Calculated properties

Calculations on TiSi2-type titanium digermanide (ε_biax = -0.5% in the (001) plane) with PET-MAD-S 1.6 (machine-learned potential) (remark: without LO-TO splitting) yield a top zone-centre optical mode of 306 1/cm.